Simulation summary

When a neutral Si vacancy (next to 4 Ni and 6 Si) in TiNiSi4 in C2/m (36-atom cell) is calculated with r²SCAN, the electronic DOS in a window of about ±0.4 eV centered on the Fermi energy is 0.327 states/eV per atom.
We ran r²SCAN on the (100) face of Sr1 Te3 in P-42_1m (15.5 Å film) and found that its specific surface energy is 0.1 J/m².
When the (11-20) surface of MgPbSSe in P-6m2 (9.9 Å film) is calculated with r²SCAN, the ionization potential (IP) is 5.3 eV.
When a Mo_Au center in blue gold (AuIn2) (1 in 8) is calculated with SOGGA (remark: doubtful: it includes the strain energy of another functional's geometry), the ΔE_sub is 2.6 eV.
We ran SG4 on the (001) face of perovskite BaHfS3 (10.4 Å film) (remark: doubtful: the cells may differ in a second way, such as a distortion that only some of them made, so their differences needn't come from the stated change) and found that its conduction band minimum below the vacuum level is 4.6 eV.
We ran r²SCAN on Re substituting for Ge (site 2 of 2) in 4H-Ge in P63/mmc (1 in 32) and found that its unit-cell edge length a is 4.000 Å, its lattice constant c is 13.17 Å and its average bond length at the dopant site (4 nearest neighbors) is 2.410 Å.
When the (110) face of Au1 Ba2 Mg1 in P4/mmm (11.4 Å film) is calculated with PBEsol, the WF is 2.5 eV.
When Hf2 Sc7 in P-31m is calculated with PBEsol, the electronic DOS in a window of about ±0.4 eV centered on the Fermi energy is 1.537 states/eV per atom.
We ran r²SCAN on a Si_B center (site 3 of 5) in B5 Ga1 P6 in P1 (1 in 10) and found that its unit-cell edge length a is 3.311 Å, its b-axis lattice constant is 5.478 Å, its lattice constant c is 9.043 Å, its average bond length at the dopant site (4 nearest neighbors) is 2.208 Å and its change in average atomic volume is 3.724 %.
We ran LDA on a Vac_Si^0 center (site 3 of 7) in Ge5 Si7 in Pm (24-atom cell, Si-rich) (remark: doubtful: it includes the strain energy of another functional's geometry) and found that its defect formation energy is 2.7 eV.
When the (101) surface of K2OsO2Cl4 in I4/mmm (21.7 Å film) is calculated with HSE06, the ionization potential (IP) is 7.2 eV.
We ran HISS on Ir2 Ni1 in Immm and found that its electronic DOS in a window of about ±0.2 eV centered on the Fermi energy is 0.729 states/eV per atom and its average Fermi velocity is 5.155 10⁵ m/s.
We ran PBEsol+DMFT on Cu substituting for Fe in W2FeB2 in P4/mbm (1 in 6) and found that its largest persistent d-electron local moment in the paramagnet is 1.449 μB and its largest instantaneous d-shell moment m_inst is 2.102 μB.
When a Pb_Al center in Al1 Ba3 O5 in I4/mcm (1 in 8) is calculated with vdW-DF-cx, the electronic DOS in a window of about ±0.4 eV centered on the Fermi energy is 0.794 states/eV per atom.
We ran HSE06+SOC on Cu substituting for Pd in Fr2PdBr6 in Fm-3m (1 in 4) (remark: doubtful: the moment doesn't fit the electron count, so bands are partly filled on this k-mesh) and found that its computed largest eigenvalue gap in the neighborhood of the Fermi level is 0.789 eV, its total spin moment m_s of the cell is 2.822 μB, its maximum atom-resolved spin moment is 0.641 μB and its maximum magnitude of the site-projected orbital moment is 0.141 μB.
We ran rSCAN on Bi2 O8 Ru1 Ti1 in Amm2 (remark: doubtful: it includes the strain energy of another functional's geometry) and found that its formation energy is -1.7 eV per atom.
We ran r²SCAN on the (11-20) face of K5 Li1 Sb2 in R-3m (11.9 Å film) and found that its average nearest-neighbor distance ⟨d_NN⟩ is 3.184 Å, its separation of the film's two opposite outermost atomic planes is 9.885 Å and its shortest interatomic distance d_min is 2.619 Å.
We ran LDA on a Vac_Pd^0 center in Cu1 Pd6 Pt1 in Fm-3m (32-atom cell) and found that its electronic DOS in a window of about ±0.4 eV centered on the Fermi energy is 1.389 states/eV per atom.
We ran PBEsol on Ba2 Bi2 Sn1 in Immm and found that its bulk elastic modulus is 36 GPa.
When a freestanding sheet of S10 Sn4 Zr1 in C2/m (2 layers) is calculated with r²SCAN+D3(BJ), the ionization potential (IP) is 7.0 eV.
We ran r²SCAN on Hf3TiRh4Si4 in Pm and found that its shear sound speed (polycrystalline) is 3.247 km s⁻¹ and its Debye temperature from elastic wave velocities is 433.6 K.
When the (110) face of Mo3 Ta5 in P4/mmm (11.4 Å film) is calculated with r²SCAN+SOC, the WF is 4.7 eV.
We ran HSE06 on a (10-10) film of MgYAl (about 9 Å thick, with Sc for the outermost Y) and found that its electronic DOS in a window of about ±0.2 eV centered on the Fermi energy is 0.856 states/eV per atom.
When a Vac_Ni^0 center (next to 10 Ni and 2 Sb) in Ni8 Sb1 in I4/mmm (27-atom cell) is calculated with PBEsol+DMFT, the largest persistent d-electron local moment in the paramagnet is 0.316 μB and the largest instantaneous d-shell moment m_inst is 1.028 μB.